Calculated properties

Within Boltzmann equation in r²SCAN, Be2Ge3O8 in Pmn21 (temperature: 300) is found to have a mean lattice thermal conductivity at 300 K by the Boltzmann equation in r2SCAN of 17.73 W/(m K), a lattice thermal conductivity in r2SCAN at 300 K in the worst direction of 9.61 W/(m K), a ratio of the lattice thermal conductivity in r2SCAN at 300 K in the best direction to that in the worst of 2.9, a mean width of the phonons, as a share of their frequency, in r2SCAN at 300 K of 1.2 % and a share of the lattice thermal conductivity that is tunnelling between modes at 300 K by the Boltzmann equation in r2SCAN of 4.00 %.
Within DFT (r2SCAN), orthorhombic RbGdTi2O6 (rubidium gadolinium titanium oxide) in Cmc21, No. 36 is found to have a density of 5.84 g/cm³, an energy above competing phases of 56 meV/atom and a cohesive energy of 6.35 eV/atom.
orthorhombic Ta-W compound TaW in Cmmm, No. 65 was studied in r²SCAN, intrinsic part, bands filled at 300 K, where its spin Hall conductivity in r2SCAN equals -392 ħ/e S/cm and its spin Hall conductivity in r2SCAN with the spin along its own flow equals 234 ħ/e S/cm.
Within DFT (r2SCAN), orthorhombic Sn2O(PO4)2 in Pnma, No. 62 is found to have a free path beyond which half of the heat is carried at 300 K by the Boltzmann equation in r2SCAN of 9.5 nm and a share of the heat-carrying phonons' scattering that is by four-phonon collisions at 300 K by the Boltzmann equation in r2SCAN of 23.5 %.
orthorhombic HfZrO (hafnium zirconium oxide) in Cmmm, No. 65 was studied in r²SCAN, with independent particles, where its film's extinction coefficient k at 365 nm equals 2.45 and its film's refractive index n at 365 nm equals 2.60.
Within r²SCAN+rVV10, hexagonal Rb2Te2 (rubidium telluride) in P-62m, No. 189 is found to have a shear modulus of 7 GPa and a Young's modulus of 17 GPa.
cubic Ti4CO3 in Pm-3m, No. 221 was studied in DFT (r2SCAN), where its bulk modulus equals 238 GPa.
monoclinic barium carbonate was studied in hybrid DFT (HSE06), where its theoretical band gap equals 6.3 eV.
Within hybrid DFT (HSE06), orthorhombic GaSbO4 (gallium antimonate) in Cmmm, No. 65 is found to have a theoretical least direct gap of 2.99 eV.
Within Meep, on r²SCAN with the gap of HSE06, tetragonal Hf-Rh-Ir-Bi compound Hf2RhIrBi2 in P-4m2, No. 115 is found to have a wire-grid extinction ratio at 365 nm of 54.0 dB and a wire-grid transmittance at 365 nm of 55 %.
Within r²SCAN+U, an upper bound, LiFeTi2O6 in R3 is found to have a depth of the polar well of 42.4 meV per atom and a barrier to reversing the polarisation of 85.1 meV per atom.
orthorhombic TaNi2TeSe in Pnma, No. 62 was studied in DFT (r2SCAN), where its phonon-limited resistivity at 300 K along the best direction equals 45.43 μΩ cm.